First-principles data

We ran r2SCAN on K6(CO3)2(O2) [C2, monoclinic] (spin polarisation off) and found that its formation energy is -1.67 eV/atom. When elpasolite Cs2NaYBr6 [Fm-3m, cubic] is calculated with r2SCAN+rVV10, the formation energy is -2.11 eV/atom. When Ca3FeSnO6 [R-3c, rhombohedral] is calculated with r2SCAN+U, the formation energy is -2.56 eV/atom. We ran r2SCAN on U2NiC2 [I4/mmm] (no spin) and found that its formation energy is -0.20 eV/atom. We ran r2SCAN+rVV10 on RbOH·3H2O [P1, triclinic] and found that its formation energy is -1.20 eV/atom. We ran r2SCAN on PdCuPb [Cmcm, orthorhombic] and found that its formation energy is -0.10 eV/atom. We ran r2SCAN+rVV10 on TbS2 [P4/nmm] and found that its formation energy is -2.00 eV/atom. When RhNb3S6 [P6322, hexagonal] is calculated with LDA, the formation energy is -1.20 eV/atom. When LuPb2 [I4/mmm] (no spin) is calculated with r2SCAN, the formation energy is -0.18 eV/atom. We ran r2SCAN on PbMnF6 [R-3m, rhombohedral] and found that its formation energy is -2.69 eV/atom. When ZrGeSi [I41/amd, tetragonal] is calculated with r2SCAN, the formation energy is -0.64 eV/atom. We ran r2SCAN on WReBeC2 [R-3m, rhombohedral] and found that its formation energy is -0.14 eV/atom. When ScGaF6 [R-3, rhombohedral] (spin polarisation off) is calculated with r2SCAN, the formation energy is -3.59 eV/atom. We ran PBE on Na3UN3 [Pm-3m, cubic] and found that its formation energy is -0.51 eV/atom. We ran r2SCAN+rVV10 on TlPdCl3 [Cmcm] and found that its formation energy is -0.90 eV/atom. We ran PBE on ScZrRu2Ge2 [P-62m] and found that its formation energy is -0.78 eV/atom.